[HSE06] V_O near the a-HfO2/a-InGaZn4O7 interface, at a depth of 2.9 Å in amorphous InGaZn4O7 from interface 2, with 1 Ga and 3 Zn nearest neighbors (remark: one site in one model; one charge is only metastable; the glass itself may hold the carrier; a lower structure may be missing; this method missed its lab check): thermodynamic transition level ε(+2/+1) relative to the valence band maximum of amorphous InGaZn4O7 = 3.23 eV, CTL (+2/+1) depth below the a-InGaZn4O7 CBM = -0.76 eV, thermodynamic transition level ε(+2/+1) relative to the valence band maximum of amorphous HfO2 = 3.26 eV, CTL (+2/+1) depth below the a-HfO2 CBM = 2.29 eV, thermodynamic transition level ε(+2/0) relative to the valence band maximum of amorphous InGaZn4O7 = 3.01 eV, CTL (+2/0) depth below the a-InGaZn4O7 CBM = -0.53 eV
[TASK] an O vacancy near the interface of amorphous Al2O3 on amorphous InGaZn4O7, 0.2 Å into the amorphous InGaZn4O7 from interface 2, at a site bonded to 1 Al + 1 In + 1 Zn (remark: one site in one model; a metastable level in HSE06; the glass itself may hold the carrier; the same calculation in HSE06 missed its lab check): thermodynamic transition level ε(+1/0) relative to the valence band maximum of amorphous InGaZn4O7 = 1.66 eV